DFT results

According to r2SCAN+rVV10, polar orthorhombic (Pca21) ZrO2 with Si on 6.25% of the cation sites (clamped to the polar phase's (001) plane at -1% biaxial strain, in its own lowest orientation, one quasi-random Zr30Si2O64 cell) (remark: not checked against measurements) has an energy referenced to the polar Pca21 film of 0.0 meV per formula unit.

According to ωB97M-V//ωB97X-D3(BJ), gaseous RuMe3⁺ (triplet, cation of: trimethylruthenium) (remark: the singlet is spin-contaminated, so the true gap is probably about twice this) has an E(singlet) − E(triplet) of 0.36 eV.

According to RPBE//r2SCAN+rVV10, the reaction HfCp2Me2 → Hf(C5H5)2Me* + Me* (HfCp2Me2 = bis(cyclopentadienyl)dimethylhafnium) on pristine W(110) (surface cell area 1.13 nm²) (remark: r2SCAN+rVV10 missed its lab check on barriers) has a ΔE‡ relative to the separated reactants of 0.68 eV.

At the r2SCAN-D4/SMD//B3LYP-D4 with no outer waters and a literature proton hydration energy level, the ionization of C4H5O6⁻ to its conjugate base C4H4O6²⁻ and H⁺ in aqueous solution (ligand, in any protonation state: L-tartrate) (remark: the same calculation in ωB97M-V/SMD missed its lab check; the method's mean absolute error on like measurements is 3.4 log units) shows a dissociation constant (pKa, 25 °C) of 5.2.

According to r2SCAN, monoclinic hafnium(IV) oxide (space group P21/c, No. 14) (baddeleyite cell with a < b < c and β = 100°, uniaxially strained normal to the (010) plane at fixed in-plane lattice parameters) has a separation of the hafnium–oxygen neighbours most extended by the load at 9% applied tensile strain of 2.603 angstrom, a separation of the hafnium–oxygen neighbours most extended by the load at 9.8% applied tensile strain of 2.684 angstrom, a separation of the hafnium–oxygen neighbours most extended by the load at 10.5% applied tensile strain of 2.764 angstrom and a separation of the hafnium–oxygen neighbours most extended by the load at 12% applied tensile strain of 2.928 angstrom.

According to transition-state theory on optB88-vdW//r2SCAN+rVV10, MoO2Cl2 adsorbed on a full inhibitor layer of aniline (bound by aniline + OH* → C6H6N* + H2O; 3.9 per nm²) on amorphous Ta2O5 with 4.7 OH/nm² (surface cell area 1.27 nm²) (remark: not checked against measurements; one patch of a glass that a learned potential made; the slab has a lower form; with estimated vibrations) has a log10(k_des/s⁻¹) for molecular desorption at 250 °C of 12.0 and a log10(k_des/s⁻¹) for molecular desorption at 400 °C of 13.0.

At the r2SCAN on r2SCAN+rVV10 geometries level, a Hf atom (in Br3Hf; bonded to 3 Br, and to 2 O of the surface) of reacted HfBr4 (split into Br3Hf (on O and Si) and Br (on Si)) on dried amorphous SiO2 surface with strained, exposed Si and a free OH density of 1.4 nm⁻² (surface concentration Γ = 0.69 nm⁻²) (remark: one small patch, and a learned potential made the glass; the surface is metastable, as it has a lower form; other products may be lower) shows a Hf Bader charge (ground state) of 2.44 e, a QTAIM charge of Hf in the presence of the core hole, including the hole's charge of 2.46 e and a ΔN_Bader of the adsorbate (core-hole state minus ground state, overestimates charge transfer) of 0.40.

At the r2SCAN+rVV10 level, MgO in the rock-salt structure ((111) film clamped to the lattice of NbN, space group R-3m, pseudocubic axes a ≤ b ≤ c) (remark: this method missed its lab check; r2SCAN+rVV10 missed a lab check of how strain shifts anatase's soft mode) shows a soft-mode frequency along the a axis of 328 cm^-1, a soft-mode frequency along the b axis of 328 cm^-1, a c-axis soft-mode frequency of 328 cm^-1, an a-axis soft-mode contribution normalized to the a-axis ionic dielectric constant of 0.68, a relative weight of the soft mode in the phonon part of the permittivity (E ∥ b) of 0.68 and a soft-mode dielectric strength normalised to the sum over all polar phonons (E ∥ c) of 0.68.

At the RPBE level, Rh self-diffusion along the coincidence interface of Rh(111) with N-terminated wurtzite AlN(000-1) (matched at 4:3 surface cells, rotated by 30°, AlN strained by -0.1% and -0.1%) (remark: the same calculation in r2SCAN missed its lab check; an idealized interface; may depend on the cell's width) shows a total activation energy for diffusion along [-101] of 1.85 eV, a total activation energy for diffusion along [1-21] of 1.85 eV and an activation energy difference relative to bulk diffusion, along the easiest direction of -1.58 eV.

According to harmonic transition-state theory on optB88-vdW//rev-vdW-DF2, CH3C(C)CHC(CH)CH3(ads) → CH3C(C)CHC(C)CH3(ads) + H(ads) on the Ru(0001) surface (remark: the same calculation in rev-vdW-DF2 missed its lab check on barriers) has a base-10 logarithm of the forward reaction rate constant in s⁻¹ at 200 °C of 12.1, a base-10 logarithm of the forward reaction rate constant in s⁻¹ at 300 °C of 12.3, a base-10 logarithm of the forward reaction rate constant in s⁻¹ at 400 °C of 12.5 and a log10 of the site-normalized backward rate constant in s⁻¹ at unit coverages, 300 °C of 8.0.

According to scalar-relativistic LDA, an isolated neutral Ba–Pb atom pair (pair energy minus the sum of the isolated-atom energies, lowest state found) (remark: not checked against measurements; lacks spin-orbit coupling, which matters here) has an interaction energy at a separation of 2 Å of 7.379 eV, an interaction energy at a separation of 2.2 Å of 2.496 eV, an interaction energy at a separation of 2.4 Å of 0.220 eV, an interaction energy at a separation of 2.6 Å of -0.813 eV and an interaction energy at a separation of 2.8 Å of -1.429 eV.

At the r2SCAN with a full core hole level, an O atom (neighbours Ga at 1.92 Å (which has 5 O), Zn at 2.03 Å (5 O), In at 2.14 Å (6 O), In at 2.28 Å (6 O)) in amorphous In-Ga-Zn oxide (In:Ga:Zn = 2:2:1) (defect-free, quenched sample 1, 1 eV broadening, energy scale calibrated to ZnO's measured peak) (remark: not checked against measurements; a learned potential made the glass) shows a peak absorption cross section at the oxygen K edge (1st peak out of 3) of 0.96 Mb, a cross section at the 2nd of 3 maxima in the O K-edge NEXAFS of 0.62 Mb and an O K-edge XANES peak cross-section (peak 3 of 3) of 0.89 Mb.

According to scalar-relativistic r2SCAN, a pair of neutral Bi atoms in vacuum (most stable electronic state found) has an energy of the highest occupied orbital at an internuclear distance of 1.6 Å of -4.56 eV, an energy of the highest occupied orbital at an internuclear distance of 1.8 Å of -5.05 eV, an energy of the highest occupied orbital at an internuclear distance of 2 Å of -5.46 eV, an energy of the highest occupied orbital at an internuclear distance of 2.2 Å of -5.79 eV, an energy of the highest occupied orbital at an internuclear distance of 2.4 Å of -5.94 eV and an energy of the highest occupied orbital at an internuclear distance of 2.6 Å of -5.70 eV.

At the DD-r2SCAN level, O-site N (N_{O}) in monoclinic indium gallium zinc oxide (space group P2/m, No. 10) (cation-ordered model, O sublattice site surrounded by 3 In + 1 Zn at 2.12 Å on average, spin moment 1 μB at charge +4 and 2 μB at charge +3, higher-energy local minimum at charge +3) (remark: it has rearranged away from the named sites; one charge is never the lowest (negative U); an unsure charge correction; from an extrapolated curve; such values missed their lab check) shows a Franck–Condon relaxation energy in charge state +3 after a vertical transition from charge state +4 of 0.97 eV and a Huang–Rhys factor in charge state +3, starting from the geometry of charge state +4 of 40.

At the LAK on r2SCAN geometries level, an O atom (bonded to 2 In and 2 Ga; 3.43 Å from the defect) at an O vacancy holding one H (charge +1; as H on metal; the missing O was bonded to 3 In; nearest metals In at 2.1 Å, In at 2.2 Å, In at 2.4 Å, In at 3.1 Å and In at 3.2 Å) in amorphous oxide with a metal composition of In:Ga:Zn = 4:2:3 (remark: such values missed their lab check; a learned potential made the glass; the sign means little, as η is near 1) shows a C_Q (e²qQ/h) of ¹⁷O of 1.88 MHz.

At the a collision-limit estimate on ωB97M(2)//PBE0-D3(BJ) level, the gas-phase reaction VOF3 → VOF2 + F (remark: not checked against measurements) shows a log10(k∞,max/s⁻¹) at 200 °C of -36.8, a log10(k∞,max/s⁻¹) at 300 °C of -27.3 and a log10(k∞,max/s⁻¹) at 400 °C of -20.6.